Calculations on the (33-61)[1-100] symmetric tilt GB in hcp Ru with LAK + Landauer transport (remark: the same calculation in r2SCAN missed its lab check) yield a resistance–area product (RA) of 0.342 fΩ m², a mean probability of electron backscattering at the interface of 33.9 % and a Landauer conductance per unit area of 0.9896 ×10¹⁵ S/m². With PBEsol + Landauer transport, we obtain for the Σ29 (520)[001] symmetric tilt grain boundary in bcc Ta (remark: the same calculation in r2SCAN missed its lab check) a resistance–area product (RA) of 0.702 fΩ m², a mean probability of electron backscattering at the interface of 55.8 % and a Landauer conductance per unit area of 0.7951 ×10¹⁵ S/m². Calculations on the 80° (5 1 2)/(1 -1 -10) asymmetric grain boundary in Os2Al3-type Ru2Al3 with PBEsol + Landauer transport (remark: the same calculation in r2SCAN missed its lab check on pure metals' clean boundaries; a form of nearly equal energy has another resistance) yield a resistance–area product (RA) of 3.34 fΩ m², a 1 − T̄ for electrons incident from the (5 1 2) grain (T̄ = mean transmission probability) of 64.0 %, a 1 − T̄ for electrons incident from the (1 -1 -10) grain (T̄ = mean transmission probability) of 55.0 % and a Landauer conductance per unit area of 0.1782 ×10¹⁵ S/m². With r2SCAN + Landauer transport, we obtain for the fcc Ir(111)/TaC(001)/fcc Ir(111) junction with 4 atomic layers of rock-salt TaC (bottom-up layer order, 15:10:15 surface meshes in the common cell, largest strain 2.4%, in-plane misorientation of close-packed rows 4° between layers 1 and 2 and 4° between layers 2 and 3, crystal axes of the two leads aligned) (remark: this method missed its lab check on sharp joins of pure metals; an idealized interface) a resistance–area product (RA) of 3.17 fΩ m², a mean probability of electron backscattering at the interface of 85.6 % and a Landauer conductance per unit area of 0.2699 ×10¹⁵ S/m².